With r²SCAN+rVV10, we obtain for K3Pb2CeSe6 (C2/m) a wavelength of the dip in R(λ) of 570 nm and a minimum reflectance of the dip of 15 %.
With r²SCAN, we obtain for Nb2Pd9Cu (P4/mmm) a wavelength of the dip in R(λ) of 450 nm and a minimum reflectance of the dip of 61 %.
Calculations on Pd6CuAl5 (Immm) with r²SCAN yield a wavelength of the dip in R(λ) of 410 nm and a minimum reflectance of the dip of 23 %.
Calculations on Y3La4CaSe8 (R-3m) with r²SCAN+rVV10 yield a wavelength of the dip in R(λ) of 420 nm and a minimum reflectance of the dip of 7 %.
Calculations on Sn3RhRu2Mg3 (P-62m) with r²SCAN yield a wavelength of the dip in R(λ) of 460 nm and a minimum reflectance of the dip of 35 %.
Calculations on Ga2Lu (Imma) with r²SCAN yield a wavelength of the dip in R(λ) of 620 nm and a minimum reflectance of the dip of 49 %.
With r²SCAN, we obtain for AuPd2Ge4 (R-3m) a wavelength of the dip in R(λ) of 640 nm and a minimum reflectance of the dip of 61 %.
Calculations on CuInSn2 (R3m) with r²SCAN yield a wavelength of the dip in R(λ) of 520 nm and a minimum reflectance of the dip of 72 %.